Relaxed structures from a DFT study of interstitial C near the interface of SiO2 on the polar faces of 4H-SiC (model 3)

They can include metastable forms and reference structures, such as a clean host or a free molecule. Learned potentials proposed many of the starting structures, and made any amorphous part.

A periodic cell (C92H8O62Si119, charge -2), relaxed in r2SCAN:
281
Lattice="11.0972 0 0 -0.4268 11.089 0 -0.2774 0.1456 26.3739" pbc="T T T"
C 4.121 4.49 0.595
C 3.272 7.479 0.583
C 0.032 0.048 0.732
C 8.028 0.784 0.661
C 5.026 1.52 0.685
C 1.955 2.18 0.737
C 10.125 3.007 0.715
C 7.132 3.759 0.67
C 1.151 5.216 0.73
C 6.31 6.704 0.746
C 5.507 9.64 0.666
C 9.295 5.961 0.781
C 0.329 8.168 0.777
C 8.506 8.981 0.808
C 2.411 10.405 0.824
Si 3.712 2.746 1.228
Si 9.767 1.259 1.27
Si 6.733 2.022 1.306
Si 0.722 3.493 1.327
Si 8.846 4.237 1.317
Si 5.848 4.977 1.3
Si 2.862 5.733 1.26
Si 8.027 7.199 1.333
Si 5.011 7.936 1.296
Si 4.185 10.88 1.274
Si -0.108 6.451 1.36
Si 2.024 8.654 1.366
Si 10.225 9.441 1.399
Si 7.171 10.18 1.366
Si 1.621 0.539 1.607
C 3.718 2.754 3.15
C 9.725 1.27 3.188
C 6.723 2.015 3.188
C 0.742 3.492 3.214
C 8.851 4.23 3.203
C 5.856 4.975 3.181
C 2.88 5.724 3.163
C -0.102 6.454 3.237
C 8.013 7.212 3.212
C 5.007 7.936 3.185
C 2.034 8.662 3.246
C 7.161 10.159 3.23
C 4.165 10.882 3.183
C 10.172 9.421 3.269
C 1.609 0.538 3.392
Si 6.296 0.292 3.848
Si 8.435 2.504 3.837
Si 5.432 3.25 3.816
Si 2.454 3.994 3.821
Si 7.575 5.47 3.833
Si 4.58 6.209 3.826
Si 6.722 8.427 3.844
Si 3.338 1.039 3.879
Si 0.307 1.785 3.901
Si 10.561 4.73 3.857
Si 1.606 6.939 3.865
Si 9.721 7.692 3.874
Si 3.739 9.164 3.856
Si 0.761 9.882 3.94
Si 8.875 10.648 3.873
C 6.295 0.288 5.734
C 8.432 2.506 5.729
C 5.437 3.249 5.706
C 2.457 3.991 5.714
C 10.569 4.733 5.742
C 7.578 5.47 5.719
C 4.585 6.211 5.711
C 1.606 6.946 5.746
C 6.722 8.423 5.726
C 3.736 9.168 5.741
C 3.323 1.033 5.756
C 0.315 1.777 5.771
C 9.713 7.691 5.756
C 0.752 9.898 5.803
C 8.865 10.642 5.758
Si 5.866 4.98 6.345
Si 1.606 0.546 6.413
Si 9.71 1.279 6.393
Si 6.717 2.018 6.357
Si 3.734 2.761 6.364
Si 0.754 3.501 6.382
Si 8.862 4.238 6.365
Si 2.883 5.714 6.37
Si -0.102 6.462 6.387
Si 8.004 7.194 6.374
Si 5.016 7.932 6.364
Si 2.033 8.668 6.405
Si 10.139 9.408 6.42
Si 7.152 10.142 6.377
Si 4.165 10.886 6.391
C 6.712 2.015 8.229
C 3.723 2.753 8.228
C 8.87 4.242 8.237
C 5.866 4.981 8.212
C 2.878 5.717 8.242
C 8.007 7.196 8.249
C 5.018 7.933 8.23
C 1.6 0.547 8.299
C 9.713 1.276 8.26
C 0.756 3.495 8.251
C -0.101 6.474 8.259
C 2.024 8.677 8.273
C 10.142 9.41 8.302
C 7.152 10.135 8.254
C 4.156 10.883 8.264
Si 7.152 3.752 8.849
Si 10.985 0.049 8.946
Si 8.001 0.779 8.87
Si 4.992 1.53 8.889
Si 2.034 2.278 8.935
Si 10.148 3.002 8.896
Si 4.158 4.466 8.863
Si 1.158 5.223 8.892
Si 9.296 5.975 8.899
Si 6.297 6.706 8.88
Si 3.311 7.454 8.891
Si 8.438 8.907 8.933
Si 5.439 9.65 8.9
Si 2.45 10.391 8.94
Si 0.333 8.185 8.96
C 7.992 0.772 10.728
C 7.155 3.757 10.704
C 4.152 4.449 10.711
C 1.14 5.215 10.745
C 3.308 7.459 10.739
C 4.977 1.531 10.767
C 2.034 2.278 10.841
C 10.152 2.993 10.773
C 9.312 5.983 10.774
C 6.3 6.706 10.752
C 8.445 8.897 10.835
C 5.436 9.645 10.777
C 2.443 10.391 10.832
C 10.547 11.143 10.845
C 0.34 8.195 10.876
Si 6.707 2.025 11.292
Si 8.875 4.249 11.339
Si 5.836 4.977 11.326
Si 2.869 5.702 11.322
Si 9.658 1.293 11.429
Si 4.997 7.904 11.427
Si 7.146 10.14 11.393
Si 4.159 10.885 11.417
Si 1.597 0.548 11.47
Si 3.736 2.789 11.509
Si 0.758 3.523 11.465
Si -0.067 6.458 11.49
Si 8.006 7.148 11.457
Si 2.066 8.652 11.54
Si 10.145 9.42 11.529
C 2.925 5.998 13.002
C 6.698 2.01 13.095
C 5.801 4.975 13.133
C 8.895 4.268 13.162
C 9.594 1.304 13.33
C 5.042 7.92 13.302
C 7.145 10.136 13.254
C 4.182 10.891 13.303
C 1.577 0.579 13.352
C 0.723 3.51 13.37
C -0.055 6.469 13.395
C 8.005 7.113 13.378
C 3.76 2.762 13.505
C 2.087 8.733 13.489
C 10.14 9.447 13.48
Si 6.316 0.349 13.77
Si 0.204 1.782 13.873
Si 8.266 2.663 13.863
Si 5.611 3.307 13.909
Si 10.529 4.764 13.919
Si 7.479 5.266 13.9
Si 4.544 6.149 13.93
Si 6.736 8.385 13.859
Si 3.334 1.005 13.96
Si 9.715 7.655 14.023
Si 3.858 9.163 13.998
Si 8.777 10.672 13.991
Si 1.692 6.947 14.139
Si 0.796 9.961 14.08
Si 2.36 3.805 14.346
C 2.831 5.513 14.487
C 7.147 3.717 15.121
O 6.438 0.581 15.391
O -0.074 1.733 15.483
O 5.332 6.124 15.482
H 9.667 7.636 15.503
O 6.781 8.439 15.488
O 3.34 0.786 15.596
O 10.273 4.806 15.563
O 4.244 9.155 15.646
O 8.465 10.737 15.633
O 0.927 10.193 15.731
O 1.389 7.464 15.795
O 1.975 3.248 15.886
H 7.159 3.724 16.206
Si 7.118 11.155 16.445
Si 5.598 8.819 16.522
Si 0.818 2.404 16.641
Si 1.895 11.148 16.62
Si 4.849 6.171 17.003
Si 10.599 4.813 17.136
O 3.275 6.087 17.239
Si 1.834 6.786 17.176
O 6.309 10.046 17.329
O 1.471 1.179 17.459
O 7.917 1.267 17.459
O -0.169 3.282 17.585
O 0.806 5.618 17.571
O 5.345 7.621 17.583
O 5.479 4.936 17.849
O 2.724 10.45 17.82
O 9.423 5.529 18.015
O 1.813 7.753 18.502
Si 7.595 1.707 18.95
O 7.013 3.211 19.032
Si 5.692 4.131 19.21
Si 2.58 10.495 19.423
Si 9.638 6.252 19.454
O 10.49 7.644 19.493
O 4.447 3.172 19.624
O 6.539 0.701 19.689
O 8.983 1.651 19.795
Si 0.909 8.184 19.758
O 3.842 9.602 19.941
O 1.168 9.796 19.878
O 8.165 6.612 20.004
O 3.073 0.912 20.055
O 5.945 5.199 20.407
O 10.415 5.152 20.385
O 5.902 7.864 20.553
Si 3.843 2.163 20.745
Si 6.771 6.527 20.801
Si 4.786 8.922 21.053
O 1.332 7.608 21.231
Si 6.279 0.6 21.293
Si 9.039 1.699 21.398
O 5.024 1.539 21.671
O 2.917 3.025 21.753
Si 10.362 4.482 21.846
O 5.588 10.159 21.759
O 9.407 3.184 21.884
O 10.118 0.657 21.995
O 7.599 1.228 21.998
O 2.803 5.682 22.105
O 3.818 8.114 22.063
Si 2.472 7.26 22.316
O 7.135 6.376 22.381
O 0.702 4.118 22.462
Si 2.305 4.233 22.625
O 9.677 5.56 22.819
O 8.74 9.629 23.248
Si 8.275 5.992 23.444
Si 9.497 11.054 23.433
O 2.017 7.578 23.879
O -0.13 11.017 24.102
O 2.72 4.17 24.208
O 8.671 7.279 24.321
Si 8.056 8.74 24.416
O 9.027 0.825 24.457
O 7.783 4.904 24.505
O 6.449 8.615 24.509
O 5.29 4.134 24.6
O 7.144 2.426 24.658
O 3.96 9.105 24.684
O 5.958 11.099 24.659
O 4.086 6.399 24.755
Si 3.924 4.816 25.107
Si 3.173 7.722 25.059
Si 7.591 0.986 25.187
Si 6.765 3.873 25.197
Si 5.385 9.67 25.189
Si 0.817 0.387 25.554
O 1.357 1.962 25.687
O 8.532 9.445 25.781
O 1.742 10.544 25.771
H 4.757 1.65 25.961
H 9.88 3.176 25.991
H 0.82 5.356 26.005
H 6.049 6.848 26.025
H 9.054 6.117 26.067
H 0.051 8.325 26.053

A periodic cell (C92H8O62Si119, charge -1, net moment 1 μB), relaxed in r2SCAN:
281
Lattice="11.0972 0 0 -0.4268 11.089 0 -0.2774 0.1456 26.3739" pbc="T T T"
C 4.125 4.491 0.595
C 3.276 7.479 0.578
C 0.037 0.049 0.728
C 8.031 0.784 0.655
C 5.029 1.521 0.681
C 1.959 2.18 0.732
C 10.128 3.007 0.71
C 7.134 3.758 0.665
C 1.154 5.217 0.726
C 6.313 6.704 0.742
C 5.51 9.64 0.66
C 9.298 5.96 0.779
C 0.332 8.168 0.772
C 8.509 8.983 0.805
C 2.415 10.405 0.82
Si 3.716 2.746 1.221
Si 9.771 1.259 1.261
Si 6.737 2.022 1.298
Si 0.725 3.493 1.319
Si 8.849 4.236 1.31
Si 5.851 4.977 1.294
Si 2.865 5.734 1.253
Si 8.03 7.2 1.325
Si 5.014 7.937 1.288
Si 4.189 10.88 1.266
Si -0.105 6.451 1.353
Si 2.028 8.654 1.358
Si 10.229 9.442 1.391
Si 7.173 10.182 1.359
Si 1.625 0.54 1.6
C 3.721 2.754 3.146
C 9.727 1.27 3.183
C 6.726 2.015 3.184
C 0.745 3.492 3.209
C 8.854 4.23 3.2
C 5.86 4.975 3.178
C 2.883 5.725 3.159
C -0.099 6.454 3.233
C 8.016 7.212 3.208
C 5.01 7.937 3.18
C 2.037 8.662 3.241
C 7.163 10.16 3.227
C 4.168 10.883 3.179
C 10.174 9.422 3.265
C 1.612 0.538 3.388
Si 6.298 0.293 3.84
Si 8.438 2.503 3.829
Si 5.436 3.249 3.807
Si 2.457 3.994 3.812
Si 10.564 4.73 3.848
Si 7.578 5.471 3.824
Si 4.583 6.21 3.816
Si 6.725 8.428 3.834
Si 3.741 9.164 3.846
Si 3.342 1.039 3.871
Si 0.309 1.785 3.891
Si 1.609 6.939 3.856
Si 9.724 7.692 3.865
Si 0.764 9.883 3.93
Si 8.878 10.648 3.864
C 6.298 0.288 5.731
C 8.435 2.506 5.725
C 5.441 3.249 5.702
C 2.46 3.991 5.709
C 10.571 4.733 5.737
C 7.582 5.471 5.715
C 4.588 6.211 5.706
C 1.608 6.946 5.742
C 6.726 8.424 5.721
C 3.738 9.168 5.737
C 3.326 1.033 5.752
C 0.317 1.777 5.766
C 9.715 7.692 5.751
C 0.754 9.899 5.797
C 8.867 10.643 5.755
Si 6.72 2.017 6.348
Si 5.87 4.979 6.333
Si 1.608 0.546 6.401
Si 9.712 1.28 6.383
Si 3.737 2.76 6.352
Si 0.755 3.501 6.369
Si 8.864 4.237 6.355
Si 2.886 5.714 6.356
Si -0.101 6.463 6.374
Si 8.007 7.195 6.363
Si 5.021 7.933 6.351
Si 2.033 8.669 6.392
Si 10.141 9.409 6.41
Si 7.154 10.143 6.368
Si 4.168 10.886 6.381
C 6.715 2.015 8.227
C 3.727 2.753 8.223
C 0.757 3.495 8.244
C 8.873 4.241 8.235
C 5.871 4.98 8.207
C 2.882 5.718 8.236
C 8.009 7.196 8.245
C 5.022 7.933 8.223
C 1.602 0.548 8.294
C 9.715 1.276 8.256
C -0.102 6.475 8.252
C 2.024 8.679 8.266
C 10.143 9.411 8.298
C 7.154 10.135 8.252
C 4.158 10.882 8.261
Si 7.155 3.75 8.841
Si 4.165 4.465 8.843
Si 10.986 0.049 8.936
Si 8.005 0.778 8.862
Si 4.996 1.529 8.877
Si 2.036 2.278 8.921
Si 10.151 3 8.886
Si 1.156 5.223 8.868
Si 9.296 5.975 8.889
Si 6.301 6.705 8.866
Si 3.315 7.462 8.864
Si 0.331 8.185 8.949
Si 8.44 8.907 8.925
Si 5.441 9.649 8.89
Si 2.451 10.393 8.927
C 7.996 0.769 10.727
C 7.157 3.756 10.704
C 4.162 4.453 10.704
C 1.142 5.221 10.729
C 6.303 6.705 10.747
C 3.315 7.476 10.72
C 4.98 1.529 10.762
C 2.038 2.282 10.835
C 10.158 2.994 10.77
C 9.313 5.982 10.772
C 8.446 8.897 10.834
C 5.436 9.64 10.778
C 2.442 10.392 10.822
C 10.549 11.143 10.842
C 0.338 8.196 10.874
Si 2.883 5.72 11.227
Si 6.711 2.02 11.283
Si 8.88 4.247 11.328
Si 5.846 4.979 11.317
Si 9.663 1.292 11.425
Si 8.008 7.149 11.448
Si 5.001 7.899 11.408
Si 7.147 10.137 11.388
Si 4.157 10.882 11.407
Si 1.598 0.55 11.457
Si 3.742 2.785 11.489
Si 0.762 3.528 11.451
Si -0.072 6.463 11.489
Si 2.056 8.661 11.524
Si 10.143 9.423 11.526
C 2.655 5.978 12.915
C 6.705 1.998 13.088
C 5.801 4.97 13.138
C 8.898 4.256 13.153
C 1.581 0.585 13.342
C 9.602 1.304 13.335
C 4.993 7.861 13.303
C 7.128 10.121 13.255
C 4.177 10.88 13.296
C 0.739 3.536 13.367
C -0.104 6.48 13.407
C 7.984 7.108 13.376
C 3.772 2.769 13.495
C 2.07 8.739 13.478
C 10.131 9.45 13.486
Si 6.309 0.339 13.768
Si 0.22 1.795 13.865
Si 8.273 2.65 13.858
Si 5.627 3.283 13.906
Si 10.515 4.767 13.924
Si 7.503 5.254 13.892
Si 6.713 8.371 13.856
Si 3.334 1.006 13.951
Si 9.68 7.667 14.034
Si 3.83 9.156 13.998
Si 8.768 10.67 13.996
Si 4.673 6.121 14.059
Si 1.615 6.995 14.129
Si 0.785 9.978 14.083
Si 2.395 3.836 14.311
C 2.907 5.604 14.323
C 7.155 3.708 15.114
O 6.425 0.583 15.385
O -0.019 1.77 15.477
H 9.625 7.65 15.513
O 6.729 8.411 15.486
O 3.352 0.807 15.585
O 10.257 4.808 15.564
O 5.36 6.055 15.575
O 4.213 9.148 15.64
O 8.449 10.74 15.634
O 0.941 10.215 15.731
O 1.345 7.441 15.78
O 2.002 3.359 15.867
H 7.17 3.719 16.199
Si 7.105 11.169 16.449
Si 5.566 8.834 16.529
Si 0.866 2.463 16.628
Si 1.913 11.174 16.622
Si 10.575 4.821 17.144
Si 4.825 6.179 17.087
O 3.24 6.088 17.167
Si 1.801 6.797 17.178
O 6.292 10.053 17.32
O 1.53 1.246 17.441
O 7.896 1.278 17.461
O -0.148 3.299 17.576
O 0.777 5.635 17.576
O 5.293 7.651 17.601
O 2.722 10.462 17.823
O 5.432 4.972 17.957
O 9.398 5.524 18.02
O 1.811 7.763 18.491
Si 7.58 1.706 18.962
O 6.998 3.211 19.037
Si 5.686 4.122 19.29
Si 2.575 10.491 19.431
Si 9.628 6.244 19.466
O 10.488 7.632 19.484
O 6.522 0.701 19.693
O 4.44 3.163 19.678
O 8.972 1.648 19.794
Si 0.902 8.181 19.759
O 3.833 9.589 19.939
O 1.157 9.793 19.868
O 8.156 6.604 20.012
O 3.062 0.903 20.069
O 10.41 5.139 20.382
O 5.97 5.167 20.494
O 5.882 7.838 20.526
Si 3.83 2.141 20.786
Si 6.773 6.528 20.831
Si 4.78 8.905 21.049
O 1.337 7.598 21.221
Si 6.275 0.581 21.302
Si 9.035 1.693 21.4
O 5.012 1.503 21.697
O 5.596 10.133 21.748
O 2.901 2.998 21.791
Si 10.351 4.476 21.85
O 9.393 3.18 21.884
O 10.119 0.654 21.988
O 7.594 1.215 21.997
O 2.791 5.665 22.103
O 3.818 8.095 22.059
Si 2.47 7.245 22.316
O 7.143 6.442 22.41
O 0.688 4.111 22.472
Si 2.291 4.222 22.642
O 9.666 5.566 22.807
O 8.747 9.627 23.245
Si 9.503 11.052 23.429
Si 8.281 6.01 23.458
O 2.019 7.572 23.876
O -0.123 11.017 24.095
O 2.708 4.174 24.224
O 8.696 7.284 24.345
Si 8.066 8.742 24.419
O 9.033 0.825 24.451
O 7.774 4.913 24.501
O 6.459 8.612 24.51
O 5.285 4.122 24.597
O 7.152 2.428 24.651
O 3.967 9.101 24.675
O 5.963 11.099 24.651
O 4.091 6.397 24.75
Si 3.925 4.815 25.107
Si 3.179 7.72 25.052
Si 7.596 0.986 25.178
Si 6.763 3.872 25.19
Si 5.391 9.668 25.181
Si 0.822 0.387 25.547
O 1.363 1.962 25.684
O 8.534 9.46 25.781
O 1.747 10.543 25.767
H 4.761 1.65 25.956
H 9.882 3.176 25.986
H 0.824 5.358 26.001
H 6.052 6.846 26.021
H 0.053 8.325 26.048
H 9.058 6.117 26.066

A periodic cell (C92H8O62Si119, charge +1, net moment 1 μB), relaxed in r2SCAN:
281
Lattice="11.0972 0 0 -0.4268 11.089 0 -0.2774 0.1456 26.3739" pbc="T T T"
C 4.122 4.496 0.588
C 3.269 7.486 0.583
C 0.035 0.054 0.738
C 8.029 0.788 0.663
C 5.028 1.527 0.689
C 1.957 2.185 0.741
C 10.128 3.013 0.719
C 7.136 3.765 0.667
C 1.152 5.222 0.734
C 6.31 6.71 0.749
C 5.506 9.645 0.667
C 9.296 5.969 0.784
C 0.331 8.175 0.782
C 8.507 8.984 0.811
C 2.413 10.412 0.832
Si 3.714 2.753 1.221
Si 9.769 1.264 1.263
Si 6.736 2.028 1.298
Si 0.724 3.499 1.324
Si 8.848 4.244 1.311
Si 5.849 4.982 1.29
Si 2.864 5.739 1.252
Si 8.027 7.205 1.333
Si 5.009 7.942 1.29
Si 4.187 10.886 1.271
Si -0.106 6.458 1.357
Si 2.026 8.66 1.365
Si 10.227 9.448 1.395
Si 7.171 10.185 1.359
Si 1.623 0.545 1.61
C 9.729 1.277 3.192
C 6.727 2.023 3.191
C 3.723 2.762 3.155
C 0.747 3.499 3.221
C 8.855 4.238 3.208
C 5.859 4.981 3.184
C 2.885 5.73 3.168
C -0.097 6.46 3.243
C 8.015 7.217 3.221
C 5.009 7.942 3.19
C 7.164 10.165 3.234
C 4.169 10.889 3.19
C 2.038 8.667 3.254
C 10.175 9.427 3.275
C 1.614 0.545 3.402
Si 6.3 0.3 3.838
Si 8.439 2.51 3.826
Si 5.437 3.257 3.808
Si 2.459 4.002 3.816
Si 10.565 4.737 3.849
Si 7.576 5.476 3.826
Si 4.584 6.216 3.82
Si 6.723 8.434 3.838
Si 3.743 9.17 3.85
Si 3.344 1.049 3.873
Si 0.311 1.794 3.896
Si 1.611 6.944 3.86
Si 9.726 7.697 3.868
Si 0.766 9.887 3.934
Si 8.878 10.654 3.863
C 6.302 0.296 5.737
C 8.438 2.513 5.731
C 5.444 3.257 5.714
C 2.465 4.001 5.726
C 10.574 4.74 5.749
C 7.581 5.476 5.728
C 4.59 6.218 5.723
C 6.724 8.43 5.736
C 3.331 1.046 5.766
C 0.322 1.788 5.781
C 1.613 6.952 5.758
C 9.721 7.696 5.764
C 3.742 9.175 5.751
C 0.761 9.902 5.812
C 8.87 10.649 5.761
Si 6.726 2.024 6.343
Si 8.866 4.244 6.349
Si 5.869 4.985 6.339
Si 1.613 0.554 6.396
Si 9.715 1.286 6.377
Si 3.744 2.774 6.359
Si 0.76 3.514 6.375
Si 2.89 5.722 6.364
Si -0.094 6.466 6.378
Si 8.01 7.201 6.359
Si 5.018 7.939 6.361
Si 2.042 8.672 6.399
Si 10.144 9.416 6.404
Si 7.157 10.151 6.364
Si 4.173 10.895 6.375
C 6.725 2.021 8.234
C 3.738 2.771 8.25
C 8.876 4.248 8.239
C 5.869 4.987 8.233
C 8.017 7.204 8.249
C 1.608 0.554 8.298
C 9.72 1.283 8.26
C 0.766 3.514 8.273
C 2.888 5.726 8.262
C -0.088 6.476 8.276
C 5.016 7.939 8.257
C 2.037 8.679 8.295
C 10.146 9.42 8.301
C 7.158 10.144 8.26
C 4.164 10.893 8.265
Si 7.162 3.755 8.834
Si 10.991 0.058 8.925
Si 8.014 0.785 8.861
Si 5.01 1.534 8.866
Si 2.044 2.282 8.91
Si 10.152 3.006 8.873
Si 4.16 4.489 8.875
Si 1.184 5.241 8.901
Si 9.301 5.98 8.876
Si 6.311 6.715 8.862
Si 3.313 7.446 8.905
Si 0.332 8.196 8.937
Si 8.443 8.917 8.914
Si 5.446 9.664 8.885
Si 2.461 10.403 8.916
C 8.01 0.776 10.742
C 7.169 3.757 10.706
C 6.318 6.719 10.747
C -0.114 0.065 10.843
C 5.004 1.531 10.761
C 2.049 2.285 10.832
C 10.158 2.998 10.766
C 4.154 4.489 10.777
C 1.182 5.245 10.81
C 9.318 5.985 10.768
C 3.309 7.449 10.814
C 8.45 8.909 10.834
C 5.44 9.665 10.783
C 2.455 10.407 10.825
C 0.337 8.208 10.867
Si 6.73 2.025 11.288
Si 8.887 4.252 11.319
Si 5.882 4.989 11.304
Si 1.602 0.555 11.44
Si 9.675 1.297 11.43
Si 3.772 2.769 11.439
Si 0.751 3.521 11.404
Si 2.887 5.727 11.428
Si 8.022 7.163 11.433
Si 5.029 7.932 11.386
Si 7.156 10.148 11.391
Si 4.164 10.899 11.416
Si -0.089 6.477 11.458
Si 2.051 8.691 11.487
Si 10.143 9.435 11.505
C 6.725 2.005 13.103
C 5.866 4.995 13.127
C 8.922 4.262 13.151
C 1.591 0.578 13.336
C 0.741 3.53 13.324
C 5.037 7.907 13.264
C 7.14 10.131 13.271
C 4.169 10.904 13.332
C 9.632 1.316 13.371
C 3.818 2.763 13.445
C 2.897 5.733 13.375
C -0.068 6.482 13.384
C 8.024 7.119 13.368
C 2.081 8.707 13.438
C 10.142 9.456 13.468
Si 6.32 0.348 13.794
Si 0.26 1.802 13.851
Si 8.292 2.662 13.871
Si 5.67 3.312 13.897
Si 2.473 3.992 13.87
Si 10.527 4.763 13.909
Si 7.545 5.279 13.888
Si 4.661 6.173 13.852
Si 6.746 8.373 13.85
Si 3.313 1.027 13.971
Si 1.633 6.986 14.032
Si 9.71 7.683 14.017
Si 3.853 9.164 13.982
Si 0.787 9.957 14.041
Si 8.78 10.671 14.003
C 7.175 3.742 15.122
O 6.441 0.577 15.412
O 0.12 1.908 15.475
O 4.856 5.992 15.47
H 9.703 7.645 15.501
O 6.706 8.283 15.476
O 3.164 0.943 15.627
O 10.301 4.76 15.561
O 4.215 9.145 15.618
O 8.466 10.705 15.642
O 1.674 7.05 15.69
O 0.972 10.105 15.7
C 2.627 3.818 15.789
H 7.173 3.733 16.208
Si 5.554 8.767 16.509
Si 7.115 11.122 16.468
Si 1.839 11.115 16.638
O 2.054 3.298 16.727
Si 0.59 2.282 16.924
Si 4.746 6.073 17.073
Si 10.454 4.815 17.166
Si 1.821 6.646 17.255
O 6.302 9.973 17.294
O 7.941 1.216 17.474
O 3.213 5.887 17.497
O 5.24 7.551 17.527
O 1.254 0.989 17.552
O 0.719 5.536 17.58
O 10.676 3.253 17.677
O 5.538 4.87 17.779
O 2.753 10.494 17.794
O 9.324 5.611 17.989
O 1.714 7.785 18.384
Si 7.619 1.679 18.972
O 7.06 3.195 19.005
Si 5.732 4.101 19.192
Si 2.601 10.514 19.418
Si 9.59 6.295 19.468
O 10.467 7.67 19.461
O 4.474 3.153 19.574
O 6.54 0.692 19.684
Si 0.884 8.206 19.73
O 9.012 1.614 19.794
O 1.176 9.809 19.811
O 3.851 9.604 19.906
O 3.074 0.937 20.017
O 8.136 6.665 20.024
O 5.947 5.207 20.345
O 10.386 5.155 20.32
O 5.861 7.858 20.538
Si 3.852 2.181 20.73
Si 6.74 6.535 20.817
Si 4.775 8.938 21.058
O 1.35 7.607 21.166
Si 6.283 0.609 21.299
Si 9.059 1.693 21.406
O 5.022 1.55 21.653
O 2.917 3.064 21.699
O 9.424 3.19 21.844
Si 10.356 4.503 21.808
O 5.583 10.169 21.751
O 10.126 0.65 22.005
O 7.601 1.249 21.984
O 2.813 5.71 22.081
O 3.789 8.159 22.058
Si 2.461 7.278 22.306
O 0.706 4.166 22.41
O 7.085 6.352 22.389
Si 2.31 4.26 22.601
O 9.647 5.596 22.739
O 8.734 9.63 23.252
Si 8.261 5.987 23.431
Si 9.498 11.048 23.448
O 1.998 7.596 23.861
O -0.128 11.012 24.111
O 2.73 4.174 24.177
O 8.654 7.271 24.308
Si 8.049 8.736 24.418
O 9.025 0.834 24.457
O 7.822 4.873 24.487
O 6.441 8.611 24.511
O 5.304 4.171 24.59
O 7.117 2.419 24.657
O 4.064 6.412 24.744
O 3.95 9.115 24.681
O 5.959 11.096 24.655
Si 3.157 7.737 25.049
Si 3.925 4.827 25.091
Si 7.587 0.987 25.184
Si 6.771 3.876 25.188
Si 5.379 9.671 25.185
Si 0.823 0.391 25.557
O 1.362 1.966 25.694
O 8.533 9.437 25.784
O 1.746 10.547 25.781
H 4.759 1.654 25.963
H 9.883 3.183 25.994
H 0.82 5.362 26.008
H 6.05 6.857 26.027
H 9.055 6.128 26.069
H 0.053 8.332 26.058
